Compound	System	Theory	Remark	Core-level Hf 4f7/2 binding energy (from the vacuum level of the adsorbate-free surface, calibrated to one measured line) [eV]
a-HfO2 functionalized with OH at 6.7 groups/nm²	surface Hf atom (bonded to 6 O, and to O of the adsorbate; 3.0 Å below the adsorbate-free surface's top heavy atom) beside intact adsorbed SiMe3(OH), adsorbed at an areal density of 0.84/nm²	PBEsol ΔSCF on r2SCAN+rVV10 geometries	its lab check passed, but had no case like this; one small patch, and a learned potential made the glass; its calibration, in a metal, may not carry over; less sure for a transition metal in a compound	20.59